Simulation summary

BaCaAmSbO6 (space group C2/c) was studied in r2SCAN, where its nearest neighbours (Sb–O) equals 1.98 Å, its nearest neighbours (Am–O) equals 2.25 Å, its nearest neighbours (Ca–O) equals 2.39 Å and its nearest neighbours (Ba–O) equals 2.70 Å.